Computed values

formula	space group	system	method	remark	result
Ti2RuNi2Al5	P4/mmm	-	BEEF-vdW	-	density of states within about 0.4 eV of the Fermi level 0.618 states/eV per atom
UPtGa5	P4/mmm	Al substituting for Ga (12-fold site), 20% Al	DFT-HSE06	not the ground state	density of states within about 0.4 eV of the Fermi level 0.314 states/eV per atom; spin polarisation near the Fermi level -5.76 %; net spin moment of the cell 1.995 μB; largest spin moment on one atom 1.890 μB
Ca3Pt4Zn7	P-1	Cd substituting for Zn (next to 3 Pt and 5 Zn), 1 in 14	DFT-HSE06	-	density of states within about 0.4 eV of the Fermi level 0.319 states/eV per atom
ordered LaPd2In0.5Al1.5	C222, orthorhombic	-	r2SCAN-L	-	density of states within about 0.4 eV of the Fermi level 0.674 states/eV per atom
Ca2Cu4Ga3Si	P-4m2	Au substituting for Cu (site 1 of 3), 25% Au	DFT-PBEsol	doubtful	density of states within about 0.4 eV of the Fermi level 0.401 states/eV per atom
Ir2CoPt	P4mm, tetragonal	-	DFT (LDA)	-	density of states within about 0.4 eV of the Fermi level 1.230 states/eV per atom; spin polarisation near the Fermi level -11.80 %; largest spin moment on one atom 1.282 μB
ordered In0.5Al0.5As	Amm2, orthorhombic	-	DFT-PBEsol	-	density of states within about 0.4 eV of the Fermi level 0.332 states/eV per atom
HfTi2VN4	P4mm, tetragonal	neutral missing N atom (Va_N) (next to 4 Hf, 1 Ti and 1 V), 32-atom cell	DFT-PBEsol	-	density of states within about 0.4 eV of the Fermi level 0.556 states/eV per atom
YPt6Ga	P4/mmm, tetragonal	Zn-on-Ga substitution (Zn_Ga), 1 in 4	DFT-r2SCAN	-	density of states within about 0.4 eV of the Fermi level 0.598 states/eV per atom
Ru3NiAl4	I4/mmm	Fe substituting for Ni, 1 in 4	DFT-r2SCAN	-	density of states within about 0.4 eV of the Fermi level 0.428 states/eV per atom; spin polarisation near the Fermi level -11.57 %; net spin moment of the cell 3.061 μB; largest spin moment on one atom 2.728 μB
CaRuRhC2	I-4m2	Pd substituting for Ru, 1 in 5	DFT-HSE06	-	density of states within about 0.4 eV of the Fermi level 0.210 states/eV per atom
TiRuPtAl	P4mm	Sc substituting for Ti, 1 in 8	GAM	-	density of states within about 0.4 eV of the Fermi level 0.561 states/eV per atom
Ti3Pt2NiAl3	P-62m, hexagonal	-	DFT-HSE06	-	density of states within about 0.4 eV of the Fermi level 0.384 states/eV per atom; shear modulus (Hill average) 79.56 GPa; Young's modulus (Hill average) 206.8 GPa; elastic constant C11 291.2 GPa; elastic constant C12 111.5 GPa; elastic constant C13 140.8 GPa
Ni7B3	P6_3mc, hexagonal	neutral missing Ni atom (V_Ni) (site 1 of 3), 40-atom cell	r2SCAN-L	-	density of states within about 0.4 eV of the Fermi level 0.601 states/eV per atom
ordered UMo0.5W0.5B4	Amm2, orthorhombic	-	PBEsol+SOC	-	density of states within about 0.4 eV of the Fermi level 0.805 states/eV per atom; largest orbital moment on one atom, in size 0.356 μB
MoMnNi14	P4/mmm, tetragonal	Co-on-Ni substitution (Co_Ni) (site 1 of 5), 1 in 28	DFT-PBEsol	-	density of states within about 0.4 eV of the Fermi level 1.414 states/eV per atom; spin polarisation near the Fermi level -23.32 %; net spin moment of the cell 16.25 μB; largest spin moment on one atom 3.088 μB